First-principles data

Y$_2$Rh$_2$Cu$_{15}$ (R-3m); DFT (r2SCAN); closest Cu–Cu contact distance 2.41 angstrom; shortest Rh–Cu bond length 2.57 angstrom; shortest Y–Rh bond length 2.81 angstrom
Na$_2$USnCl$_8$ (P2/m); r2SCAN+U; modulus of the U atomic spin moment with SO coupling 1.75 μ_B; total spin magnetic moment with spin-orbit coupling 1.89 μB per formula unit